First-principles data

## ordered Ba0.5Ca0.5PdGa (P-3m1, No. 164)
r²SCAN results
Im ε_inter at ħω = 0.5 eV: 57
Im ε_inter at ħω = 0.75 eV: 26
Im ε_inter at ħω = 1 eV: 19
Im ε_inter at ħω = 1.25 eV: 28
Im ε_inter at ħω = 1.5 eV: 22
Im ε_inter at ħω = 2 eV: 7.8

## Ba-Au-In-Sn compound BaAuIn2Sn (I4mm, No. 107)
r²SCAN results
Im ε_inter at ħω = 0.5 eV: 40
Im ε_inter at ħω = 0.75 eV: 16
Im ε_inter at ħω = 1 eV: 11
Im ε_inter at ħω = 1.25 eV: 21
Im ε_inter at ħω = 1.5 eV: 25
Im ε_inter at ħω = 2 eV: 24

## Cu-Al compound CuAl (P4/nmm, No. 129)
r²SCAN results
Im ε_inter at ħω = 3 eV: 17
Im ε_inter at ħω = 5 eV: 6.6

## Ti-Ir-Pd-Zn compound TiIrPdZn (I-4m2, No. 119)
r²SCAN results
Im ε_inter at ħω = 3 eV: 21
Im ε_inter at ħω = 5 eV: 8.6

## V (Pmma, No. 51)
r²SCAN results
Im ε_inter at ħω = 3 eV: 23
Im ε_inter at ħω = 5 eV: 10

## HfTaC (Pnma)
r²SCAN results
Im ε_inter at ħω = 3 eV: 13
Im ε_inter at ħω = 5 eV: 10

## titanium molybdenum carbide Ti2Mo2C3 (C2/m, No. 12)
r²SCAN results
Im ε_inter at ħω = 3 eV: 16
Im ε_inter at ħω = 5 eV: 11

## La-Co-Al compound LaCoAl2 (Cmcm, No. 63)
r²SCAN results
Im ε_inter at ħω = 0.5 eV: 45
Im ε_inter at ħω = 0.75 eV: 46
Im ε_inter at ħω = 1 eV: 31
Im ε_inter at ħω = 1.25 eV: 32
Im ε_inter at ħω = 1.5 eV: 23
Im ε_inter at ħω = 2 eV: 20

## LiYPt2Ga2 (P-3m1)
r²SCAN results
Im ε_inter at ħω = 0.5 eV: 60
Im ε_inter at ħω = 0.75 eV: 42
Im ε_inter at ħω = 1 eV: 30
Im ε_inter at ħω = 1.25 eV: 15
Im ε_inter at ħω = 1.5 eV: 12
Im ε_inter at ħω = 2 eV: 14

## strontium molybdenum manganese phosphide SrMoMnP2 (I-4m2, No. 119)
r²SCAN results
Im ε_inter at ħω = 0.5 eV: 20
Im ε_inter at ħω = 0.75 eV: 24
Im ε_inter at ħω = 1 eV: 24
Im ε_inter at ħω = 1.25 eV: 14
Im ε_inter at ħω = 1.5 eV: 12
Im ε_inter at ħω = 2 eV: 14

## Au-Sn compound Au3Sn4 (C2/m, No. 12)
r²SCAN results
Im ε_inter at ħω = 3 eV: 9.9
Im ε_inter at ħω = 5 eV: 4.5

## Heusler Pd2MnGe (Fm-3m)
r²SCAN results
Im ε_inter at ħω = 0.5 eV: 51
Im ε_inter at ħω = 0.75 eV: 24
Im ε_inter at ħω = 1 eV: 15
Im ε_inter at ħω = 1.25 eV: 6.7
Im ε_inter at ħω = 1.5 eV: 8.2
Im ε_inter at ħω = 2 eV: 8.9

## Pd-Au-Sn compound PdAu8Sn2 (Immm, No. 71)
r²SCAN results
Im ε_inter at ħω = 3 eV: 9.1
Im ε_inter at ħω = 5 eV: 5.3

## indium tin telluride InSn2Te4 (I-42d, No. 122)
r2SCAN+rVV10 results
Im ε_inter at ħω = 3 eV: 19
Im ε_inter at ħω = 5 eV: 7.4

## BaPb (Cmcm)
r²SCAN results
Im ε_inter at ħω = 3 eV: 12
Im ε_inter at ħω = 5 eV: 4.4

## Y-Mg compound Y3Mg11 (Immm, No. 71)
r²SCAN results
Im ε_inter at ħω = 0.5 eV: 123
Im ε_inter at ħω = 0.75 eV: 52
Im ε_inter at ħω = 1 eV: 25
Im ε_inter at ħω = 1.25 eV: 18
Im ε_inter at ħω = 1.5 eV: 16
Im ε_inter at ħω = 2 eV: 18

## ordered Ba0.5Sr0.5Cu5 (Pmmm, No. 47)
r²SCAN results
Im ε_inter at ħω = 0.5 eV: 99
Im ε_inter at ħω = 0.75 eV: 53
Im ε_inter at ħω = 1 eV: 29
Im ε_inter at ħω = 1.25 eV: 19
Im ε_inter at ħω = 1.5 eV: 13
Im ε_inter at ħω = 2 eV: 9.7

## SbSe (P-3m1, No. 164)
r2SCAN+rVV10 results
Im ε_inter at ħω = 0.5 eV: 13
Im ε_inter at ħω = 0.75 eV: 14
Im ε_inter at ħω = 1 eV: 14
Im ε_inter at ħω = 1.25 eV: 17
Im ε_inter at ħω = 1.5 eV: 19
Im ε_inter at ħω = 2 eV: 31

## strontium platinum tin antimonide SrPt2SnSb (P2_1/m, No. 11)
r²SCAN results
Im ε_inter at ħω = 3 eV: 7.8
Im ε_inter at ħω = 5 eV: 7.2

## Sr2PtCu3Ga4 (P-4m2)
r²SCAN results
Im ε_inter at ħω = 3 eV: 4.9
Im ε_inter at ħω = 5 eV: 6.9

## ErHCl (R-3m, No. 166)
r2SCAN+rVV10 results
Im ε_inter at ħω = 3 eV: 6.7
Im ε_inter at ħω = 5 eV: 0.60

## Ti4CSb2N (P-3m1, No. 164)
r²SCAN results
Im ε_inter at ħω = 0.5 eV: 53
Im ε_inter at ħω = 0.75 eV: 37
Im ε_inter at ħω = 1 eV: 42
Im ε_inter at ħω = 1.25 eV: 30
Im ε_inter at ħω = 1.5 eV: 25
Im ε_inter at ħω = 2 eV: 18

## strontium hafnium tantalum oxide Sr2HfTaO6 (Fm-3m, No. 225)
r²SCAN results
Im ε_inter at ħω = 3 eV: 0.22
Im ε_inter at ħω = 5 eV: 0.17

## Zr-Pd compound ZrPd7 (I4/mmm, No. 139)
r²SCAN results
Im ε_inter at ħω = 0.5 eV: 49
Im ε_inter at ħω = 0.75 eV: 33
Im ε_inter at ħω = 1 eV: 40
Im ε_inter at ħω = 1.25 eV: 38
Im ε_inter at ħω = 1.5 eV: 34
Im ε_inter at ħω = 2 eV: 32